First-principles data

cleavage of the Ge–Si bond by aqueous F⁻ in the Ge(SiH3)(OH)2-SiH3 cluster model of SiGe, explicit solvation by 2 further H2O, 1 mol dm⁻³ etchant, by an associative mechanism / PBE0-D3(BJ)/SMD//B3LYP-D4 (remark: this method missed its lab check) / ΔG of the reactant complex vs. separated reactants (25 °C) 4.6 kJ mol⁻¹ / Gibbs free energy change at 25 °C from the separated reactants to transition state 1 (Ge-F bond-forming step) 34.8 kJ mol⁻¹ / Gibbs free energy at 25 °C of adduct intermediate Int1 referenced to the infinitely separated reactants 30.6 kJ mol⁻¹ / Gibbs energy of the Ge–Si cleavage transition state (TS2) at 25 °C measured from the reactants at infinite separation 108.5 kJ mol⁻¹ / second-intermediate free energy referenced to the free reactants (bond broken, entering group bonded to the centre, 25 °C) 102.3 kJ mol⁻¹ / ΔG(separated reactants → H-transfer TS3) at 25 °C 103.9 kJ mol⁻¹
aqueous-phase scission of the germanium–silicon bond in GeH3-SiH3 (a molecular model for SiGe) by the OH⁻ ion, direct mechanism with no adduct intermediate, 3 additional explicit waters, etchant concentration 1 mol/L / ωB97M-V/C-PCM//B3LYP-D4 (remark: this method missed its lab check) / ΔG of the reactant complex vs. separated reactants (25 °C) 39.8 kJ mol⁻¹ / Gibbs free energy of the first transition state (Ge-O bond formation and Ge-Si bond cleavage) relative to the separated reactants at 25 °C 108.7 kJ mol⁻¹ / Gibbs free energy change from the separated reactants to the bond-cleaved intermediate bearing a new group on the central atom at 25 °C 95.9 kJ mol⁻¹ / Gibbs free energy of the second transition state (H transfer) relative to the separated reactants at 25 °C 102.5 kJ mol⁻¹ / product-complex free energy at 25 °C, referenced to the free reactants 18.0 kJ mol⁻¹
Si(SiH3)(OH)2-SiH3 + H2O (F⁻-assisted aqueous Si–Si cleavage, Si cluster model), explicit solvation by 3 further H2O, 1 mol dm⁻³ etchant, by an associative mechanism / r2SCAN-D4/SMD//B3LYP-D4 (remark: this method missed its lab check) / ΔG of the reactant complex vs. separated reactants (25 °C) 2.2 kJ mol⁻¹ / Gibbs energy of activation for TS1 measured from the separated reactants (Si-O formation and H transfer, 25 °C) 68.0 kJ mol⁻¹ / Gibbs free energy at 25 °C of adduct intermediate Int1 referenced to the infinitely separated reactants 58.8 kJ mol⁻¹ / ΔG(separated reactants → TS2) for Si–Si bond cleavage at 25 °C 63.8 kJ mol⁻¹ / second-intermediate free energy referenced to the free reactants (bond broken, entering group bonded to the centre, 25 °C) 30.4 kJ mol⁻¹ / G_rel of the 3rd TS (2 H transfers, T = 25 °C, separated reactants as reference) 23.3 kJ mol⁻¹
the aqueous cleavage of the Si-O bond of Si(CH3)3-OSiH3 (a cluster model of a low-k organosilicate) by water (helped by H2PO4⁻), 3 further explicit waters, etchant at 1 mol/L, direct path with no adduct / ωB97M-V/C-PCM//B3LYP-D4 (remark: this method missed its lab check) / ΔG of the reactant complex vs. separated reactants (25 °C) 27.3 kJ mol⁻¹ / activation free energy with respect to the isolated reactants at 25 °C (Si–O scission with new Si–O bond formation and 4 H transfers) 151.2 kJ mol⁻¹ / product-complex free energy at 25 °C, referenced to the free reactants 34.6 kJ mol⁻¹
Ga–O bond cleavage by HCl in the gallium silicate cluster model Ga(OH)2(H2O)-OSi(OH)3 in aqueous solution, 1 M pre-complexed etchant, +3 explicit H2O, new metal-ligand bond forms first / r2SCAN-D4/SMD//B3LYP-D4 (remark: this method missed its lab check; includes the metal's uptake of water; the metal may hold too few waters; forms with a further bridge, which can be much lower, were left out) / ΔG of the reactant complex vs. separated reactants (25 °C) -33.0 kJ mol⁻¹ / Gibbs free energy change at 25 °C from the separated reactants to transition state 1 (Ga-Cl bond-forming step) -23.7 kJ mol⁻¹ / G(first intermediate) − G(separated reactants) at 25 °C (intermediate with the bond intact and a new non-water group on the metal) -52.3 kJ mol⁻¹ / G(INT2) − G(separated reactants) at 25 °C (bond intact, new non-aqua ligand on the metal) -30.6 kJ mol⁻¹ / G(TS3, Ga-O breaking) − ΣG(isolated reactants) at 25 °C -21.9 kJ mol⁻¹ / product-complex free energy at 25 °C, referenced to the free reactants -44.2 kJ mol⁻¹
the aqueous cleavage of the Si-O bond of Si(OH)3-OSi(OH)3 (a cluster model of SiO2) by OH⁻, 2 further explicit waters, etchant at 1 mol/L, associative path / ωB97M-V/C-PCM//B3LYP-D4 (remark: this method missed its lab check) / ΔG of the reactant complex vs. separated reactants (25 °C) -47.9 kJ mol⁻¹ / Gibbs energy of activation for TS1 measured from the separated reactants (Si-O formation and H transfer, 25 °C) -3.1 kJ mol⁻¹ / G_rel of the intermediate (adduct, 25 °C, separated reactants as reference) -23.4 kJ mol⁻¹ / Gibbs energy of the Si–O cleavage transition state (TS2) at 25 °C measured from the reactants at infinite separation -6.4 kJ mol⁻¹ / product-complex free energy at 25 °C, referenced to the free reactants -39.5 kJ mol⁻¹
aqueous-phase scission of the titanium–oxygen bond in Ti(OH)3-OTi(OH)3 (a molecular model for TiO2) by the H2PO4⁻ ion, 3 additional explicit water molecules, 1 M etchant, pathway in which the metal first binds the incoming group / r2SCAN-D4/SMD//B3LYP-D4 (remark: this method missed its lab check; includes the metal's uptake of water; the metal may hold too few waters; forms with a further bridge, which can be much lower, were left out) / ΔG of the reactant complex vs. separated reactants (25 °C) -19.6 kJ mol⁻¹ / Gibbs free energy change at 25 °C from the separated reactants to transition state 1 (Ti-O bond-forming step) -12.8 kJ mol⁻¹ / G(first intermediate) − G(separated reactants) at 25 °C (intermediate with the bond intact and a new non-water group on the metal) -36.0 kJ mol⁻¹ / relative free energy of TS2 at 25 °C (Ti-O bond formation, separated reactants taken as zero) -26.1 kJ mol⁻¹ / G(INT2) − G(separated reactants) at 25 °C (bond intact, new non-aqua ligand on the metal) -52.8 kJ mol⁻¹ / G_rel of the 3rd TS (2 H transfers, T = 25 °C, separated reactants as reference) -4.6 kJ mol⁻¹
wet-etch step in which liquid water breaks the Si-C bond of Si(OH)3-CH2CH2SiH3 (cluster model for SiC or SiCO), 3 additional explicit water molecules, pure water, direct pathway without an adduct / ωB97M-V/C-PCM//B3LYP-D4 (remark: this method missed its lab check) / ΔG of the reactant complex vs. separated reactants (25 °C) 13.4 kJ mol⁻¹ / Gibbs energy of the transition state relative to the separated reactants (Si-O forms, Si-C breaks and 4 H transfers, 25 °C) 207.4 kJ/mol / product-complex free energy at 25 °C, referenced to the free reactants -78.6 kJ mol⁻¹
neutral Si–Sn bond hydrolysis in SiH3–SnH3 (SiGeSn cluster model) in water, 3 additional explicit water molecules, pure water, direct pathway without an adduct / DLPNO-CCSD(T)/CBS//B3LYP-D4 plus ωB97M-V/SMD solvation (remark: this method missed its lab check) / ΔG of the reactant complex vs. separated reactants (25 °C) 22.9 kJ mol⁻¹ / G(TS1) − G(separated reactants) at 25 °C (forming Si–O and breaking Si–Sn with H transfer) 84.9 kJ mol⁻¹ / Gibbs free energy change from the separated reactants to the bond-cleaved intermediate bearing a new group on the central atom at 25 °C 68.8 kJ mol⁻¹ / free energy at 25 °C of the second activated complex (2 hydrogen transfers) relative to the sum of the individual reactant free energies 80.3 kJ mol⁻¹ / product-complex free energy at 25 °C, referenced to the free reactants -28.2 kJ mol⁻¹
reaction of H3PO4 with the SiF2O(SiH2O)2 ring (a cluster representing strained SiO2) in water that breaks the Si–O bond of SiF2-O, explicit solvation by 3 further H2O, 1 mol dm⁻³ etchant, by an associative mechanism / ωB97M-V/SMD//B3LYP-D4 (remark: this method missed its lab check) / ΔG of the reactant complex vs. separated reactants (25 °C) 23.9 kJ mol⁻¹ / Gibbs free energy at 25 °C of adduct intermediate Int1 referenced to the infinitely separated reactants 37.4 kJ mol⁻¹ / Gibbs free energy of the second transition state (H transfer) relative to the separated reactants at 25 °C 46.4 kJ mol⁻¹ / Gibbs energy ΔG of the 2nd intermediate (addition complex) relative to the infinitely separated reactants at 25 °C 45.2 kJ mol⁻¹ / G(TS3, Si-O breaking) − ΣG(isolated reactants) at 25 °C 47.7 kJ mol⁻¹ / product-complex free energy at 25 °C, referenced to the free reactants 15.4 kJ mol⁻¹
splitting of the Si–N linkage of Si(NHSiH3)2(OH)-NHSiH3 (a molecular model of silicon nitride) by a pair of HF molecules in aqueous media, associative route in 1 M pre-associated etchant with 3 extra explicit solvent waters / r2SCAN-D4/SMD//B3LYP-D4 (remark: this method missed its lab check) / ΔG of the reactant complex vs. separated reactants (25 °C) 13.3 kJ mol⁻¹ / Gibbs energy of activation for TS1 measured from the separated reactants (Si-F formation and H transfer, 25 °C) 40.6 kJ mol⁻¹ / G_rel of the intermediate (adduct, 25 °C, separated reactants as reference) -6.9 kJ mol⁻¹ / Gibbs energy of the Si–N cleavage transition state (TS2) at 25 °C measured from the reactants at infinite separation -4.7 kJ mol⁻¹ / product-complex free energy at 25 °C, referenced to the free reactants -53.5 kJ mol⁻¹
the aqueous cleavage of the Si-O bond of Si(OH)F2-OSiH3 (a cluster model of SiO2) by water (helped by H3PO4), 3 further explicit waters, etchant at 1 mol/L, associative path / LC-ωPBE-D3(BJ)/SMD//B3LYP-D4 (remark: this method missed its lab check) / ΔG of the reactant complex vs. separated reactants (25 °C) 10.9 kJ mol⁻¹ / Gibbs free energy change at 25 °C from the separated reactants to transition state 1 (Si-O bond-forming step) 40.2 kJ mol⁻¹ / Gibbs free energy at 25 °C of adduct intermediate Int1 referenced to the infinitely separated reactants 32.4 kJ mol⁻¹ / Gibbs free energy of the second transition state (H transfer) relative to the separated reactants at 25 °C 38.8 kJ mol⁻¹ / Gibbs energy ΔG of the 2nd intermediate (addition complex) relative to the infinitely separated reactants at 25 °C 34.2 kJ mol⁻¹ / ΔG(INT3, adduct) vs. separated reactants at 25 °C 37.1 kJ mol⁻¹
reaction in which the F⁻ anion splits the Si–O bond of Si(OH)3–OTi(OH)3 (a cluster model of titanium silicate) in water, explicit solvation by 3 further H2O, 1 mol dm⁻³ etchant, by an associative mechanism / ωB97M-V/SMD//B3LYP-D4 (remark: this method missed its lab check; includes the metal's uptake of water; the metal may hold too few waters; forms with a further bridge, which can be much lower, were left out) / ΔG of the reactant complex vs. separated reactants (25 °C) -2.8 kJ mol⁻¹ / Gibbs free energy change at 25 °C from the separated reactants to transition state 1 (Si-F bond-forming step) 31.3 kJ mol⁻¹ / G_rel of the intermediate (adduct, 25 °C, separated reactants as reference) 9.2 kJ mol⁻¹ / Gibbs energy of the Si–O cleavage transition state (TS2) at 25 °C measured from the reactants at infinite separation 38.2 kJ mol⁻¹ / product-complex free energy at 25 °C, referenced to the free reactants 12.6 kJ mol⁻¹
neutral B–O bond hydrolysis in B(OH)2–OB(OH)2 (B2O3 cluster model) in water, associative mechanism, in pure water, 3 extra water molecules treated explicitly / ωB97M-V/SMD//B3LYP-D4 (remark: this method missed its lab check) / ΔG of the reactant complex vs. separated reactants (25 °C) 8.5 kJ mol⁻¹ / Gibbs free energy change at 25 °C from the separated reactants to transition state 1 (B-O bond-forming step) 37.6 kJ mol⁻¹ / Gibbs free energy at 25 °C of adduct intermediate Int1 referenced to the infinitely separated reactants 31.2 kJ mol⁻¹ / Gibbs energy ΔG of the 2nd intermediate (addition complex) relative to the infinitely separated reactants at 25 °C 47.7 kJ mol⁻¹ / ΔG(INT3, adduct) vs. separated reactants at 25 °C 47.9 kJ mol⁻¹ / fourth transition-state free energy with respect to infinitely separated reactants (boron–oxygen bond cleavage, 25 °C) 49.0 kJ mol⁻¹
the aqueous cleavage of the Ge-H bond of Ge(SiH3)2(OH)-H (a cluster model of SiGe) by HF2⁻, 3 further explicit waters, etchant at 1 mol/L, direct path with no adduct / ωB97M-V/C-PCM//B3LYP-D4 (remark: this method missed its lab check) / ΔG of the reactant complex vs. separated reactants (25 °C) 22.3 kJ mol⁻¹ / free energy barrier measured from the isolated reactants at 25 °C for forming Ge–F and breaking Ge–H with H transfer 110.7 kJ mol⁻¹ / product-complex free energy at 25 °C, referenced to the free reactants -10.1 kJ mol⁻¹
the aqueous cleavage of the Si-Ge bond of SiH2(GeH3)-GeH3 (a cluster model of SiGe) by water (helped by H3PO4), 3 further explicit waters, etchant at 1 mol/L, direct path with no adduct / LC-ωPBE-D3(BJ)/SMD//B3LYP-D4 (remark: this method missed its lab check) / ΔG of the reactant complex vs. separated reactants (25 °C) 24.0 kJ mol⁻¹ / Gibbs free energy of the first transition state (Si-O bond formation and Si-Ge bond cleavage) relative to the separated reactants at 25 °C 145.2 kJ mol⁻¹ / free energy at 25 °C of the second activated complex (3 hydrogen transfers) relative to the sum of the individual reactant free energies 140.0 kJ mol⁻¹ / product-complex free energy at 25 °C, referenced to the free reactants -17.3 kJ mol⁻¹
HF-mediated Si–N bond breaking with H3O⁺ participation in the Si(NHSiH3)(NH2)2-NH2 cluster model of SiN_x in aqueous media, associative route in 1 M pre-associated etchant with 3 extra explicit solvent waters / PBE0-D3(BJ)/SMD//B3LYP-D4 (remark: this method missed its lab check) / ΔG of the reactant complex vs. separated reactants (25 °C) -43.1 kJ mol⁻¹ / Gibbs free energy change at 25 °C from the separated reactants to transition state 1 (Si-O bond-forming step) -24.0 kJ mol⁻¹ / Gibbs free energy at 25 °C of adduct intermediate Int1 referenced to the infinitely separated reactants -53.4 kJ mol⁻¹ / Gibbs energy ΔG of the 2nd intermediate (addition complex) relative to the infinitely separated reactants at 25 °C -82.5 kJ mol⁻¹ / G_rel of the 3rd TS (2 H transfers, T = 25 °C, separated reactants as reference) -74.2 kJ mol⁻¹ / ΔG(INT3, adduct) vs. separated reactants at 25 °C -102.1 kJ mol⁻¹
Si-O bond breaking by HF(aq) in SiO2 modeled as a Si(OH)3-OSiH3 cluster, explicit solvation by 2 further H2O, 1 mol dm⁻³ etchant, by an associative mechanism / PBE0-D3(BJ)/SMD//B3LYP-D4 (remark: this method missed its lab check) / ΔG of the reactant complex vs. separated reactants (25 °C) 16.4 kJ mol⁻¹ / Gibbs free energy of the first transition state (Si-F bond formation and 2 H transfers) relative to the separated reactants at 25 °C 63.3 kJ mol⁻¹ / Gibbs free energy at 25 °C of adduct intermediate Int1 referenced to the infinitely separated reactants 51.4 kJ mol⁻¹ / Gibbs energy ΔG of the 2nd intermediate (addition complex) relative to the infinitely separated reactants at 25 °C 43.5 kJ mol⁻¹ / product-complex free energy at 25 °C, referenced to the free reactants 11.5 kJ mol⁻¹
aqueous cleavage of the B-O bond of B(OH)2-OPO(OH)2 (a cluster model of borophosphosilicate glass) by OH⁻, explicit solvation by 3 further H2O, 1 mol dm⁻³ etchant, by an associative mechanism / DLPNO-CCSD(T)/CBS//B3LYP-D4 plus ωB97M-V/SMD solvation (remark: this method missed its lab check) / ΔG of the reactant complex vs. separated reactants (25 °C) -86.0 kJ mol⁻¹ / Gibbs free energy change at 25 °C from the separated reactants to transition state 1 (B-O bond-forming step) -60.9 kJ mol⁻¹ / Gibbs free energy at 25 °C of adduct intermediate Int1 referenced to the infinitely separated reactants -69.5 kJ mol⁻¹ / Gibbs energy ΔG of the 2nd intermediate (addition complex) relative to the infinitely separated reactants at 25 °C -76.7 kJ mol⁻¹ / G(TS3, B-O breaking) − ΣG(isolated reactants) at 25 °C -59.4 kJ mol⁻¹ / product-complex free energy at 25 °C, referenced to the free reactants -100.1 kJ mol⁻¹
acetic acid-induced Ta–O scission in TaO(OH)2-OTaO(OH)2 (a cluster mimicking Ta2O5) in aqueous medium, 3 additional explicit water molecules, 1 M etchant, pathway in which the metal first binds the incoming group / LC-ωPBE-D3(BJ)/SMD//B3LYP-D4 (remark: this method missed its lab check; includes the metal's uptake of water; the metal may hold too few waters; forms with a further bridge, which can be much lower, were left out) / ΔG of the reactant complex vs. separated reactants (25 °C) -64.9 kJ mol⁻¹ / Gibbs free energy change at 25 °C from the separated reactants to transition state 1 (Ta-O bond-forming step) -60.4 kJ mol⁻¹ / G(first intermediate) − G(separated reactants) at 25 °C (intermediate with the bond intact and a new non-water group on the metal) -107.8 kJ mol⁻¹ / Gibbs free energy of the second transition state (H transfer) relative to the separated reactants at 25 °C -94.7 kJ mol⁻¹ / G(INT2) − G(separated reactants) at 25 °C (bond intact, new non-aqua ligand on the metal) -94.6 kJ mol⁻¹ / G(TS3, Ta-O breaking) − ΣG(isolated reactants) at 25 °C -28.6 kJ mol⁻¹
cleavage of the Si–N bond of the silicon nitride cluster model SiF3-NHSi(OH)3 by HF in aqueous solution, explicit solvation by 3 further H2O, 1 mol dm⁻³ etchant, by an associative mechanism / ωB97M-V/SMD//B3LYP-D4 (remark: this method missed its lab check) / ΔG of the reactant complex vs. separated reactants (25 °C) 19.9 kJ mol⁻¹ / Gibbs energy of activation for TS1 measured from the separated reactants (Si-F formation and H transfer, 25 °C) 27.7 kJ mol⁻¹ / Gibbs free energy at 25 °C of adduct intermediate Int1 referenced to the infinitely separated reactants -6.5 kJ mol⁻¹ / Gibbs free energy of the second transition state (H transfer) relative to the separated reactants at 25 °C 4.6 kJ mol⁻¹ / Gibbs energy ΔG of the 2nd intermediate (addition complex) relative to the infinitely separated reactants at 25 °C -26.1 kJ mol⁻¹ / free-energy change at 25 °C on going from the isolated reactants to the third transition state (formation of the Si-O bond) -17.0 kJ mol⁻¹
aqueous-phase reaction of F⁻ with SiH2(OH)-SiH2OH (Si cluster model) that breaks the Si-Si bond, explicit solvation by 3 further H2O, 1 mol dm⁻³ etchant, by an associative mechanism / ωB97M-V/SMD//B3LYP-D4 (remark: this method missed its lab check) / ΔG of the reactant complex vs. separated reactants (25 °C) 13.2 kJ mol⁻¹ / Gibbs free energy change at 25 °C from the separated reactants to transition state 1 (Si-F bond-forming step) 32.6 kJ mol⁻¹ / Gibbs free energy at 25 °C of adduct intermediate Int1 referenced to the infinitely separated reactants 25.4 kJ mol⁻¹ / ΔG(separated reactants → TS2) for Si–Si bond cleavage at 25 °C 62.5 kJ mol⁻¹ / second-intermediate free energy referenced to the free reactants (bond broken, entering group bonded to the centre, 25 °C) 48.3 kJ mol⁻¹ / product-complex free energy at 25 °C, referenced to the free reactants -95.4 kJ mol⁻¹
the aqueous cleavage of the Si-Si bond of Si(SiH3)2(OH)-SiH3 (a cluster model of silicon) by HF2⁻, 3 further explicit waters, etchant at 1 mol/L, associative path / DLPNO-CCSD(T)/CBS//B3LYP-D4 plus ωB97M-V/SMD solvation (remark: this method missed its lab check) / ΔG of the reactant complex vs. separated reactants (25 °C) 19.5 kJ mol⁻¹ / Gibbs free energy change at 25 °C from the separated reactants to transition state 1 (Si-F bond-forming step) 64.7 kJ mol⁻¹ / Gibbs free energy at 25 °C of adduct intermediate Int1 referenced to the infinitely separated reactants 46.5 kJ mol⁻¹ / second-intermediate free energy referenced to the free reactants (bond broken, entering group bonded to the centre, 25 °C) 75.6 kJ mol⁻¹ / G_rel of the 3rd TS (2 H transfers, T = 25 °C, separated reactants as reference) 84.8 kJ mol⁻¹ / product-complex free energy at 25 °C, referenced to the free reactants -83.9 kJ mol⁻¹
acid hydrolysis of the Si–O bond in the SiO2 cluster model Si(OH)2F-OSi(OH)3 by aqueous H3O⁺, explicit solvation by 3 further H2O, 1 mol dm⁻³ etchant, by an associative mechanism / PBE0-D3(BJ)/SMD//B3LYP-D4 (remark: this method missed its lab check; probably too high, as the hydronium must stay beside the bond) / ΔG of the reactant complex vs. separated reactants (25 °C) 15.8 kJ mol⁻¹ / Gibbs free energy change at 25 °C from the separated reactants to transition state 1 (Si-O bond-forming step) 63.4 kJ mol⁻¹ / Gibbs free energy at 25 °C of adduct intermediate Int1 referenced to the infinitely separated reactants 55.2 kJ mol⁻¹ / Gibbs energy ΔG of the 2nd intermediate (addition complex) relative to the infinitely separated reactants at 25 °C 73.1 kJ mol⁻¹ / ΔG(INT3, adduct) vs. separated reactants at 25 °C 75.6 kJ mol⁻¹ / product-complex free energy at 25 °C, referenced to the free reactants 44.0 kJ mol⁻¹